First-principles data

monoclinic Mo2Cr3C2 (C2/m) was studied in DFT-PBEsol, where its formation energy equals -0.15 eV per atom.